{"formula": "Bi2Se2S", "sg": "P2/m, no. 10", "xc": "PBE+D3(BJ)", "energy of mixing from Bi2S3 and Bi2Se3 in the R-3m structure [meV/atom]": 10.77}
{"formula": "Bi4Se5S", "sg": "Pm", "xc": "LDA", "remark": "doubtful: it includes the strain energy of another functional's geometry", "energy of mixing from Bi2S3 and Bi2Se3 in the R-3m structure [meV/atom]": 6.657}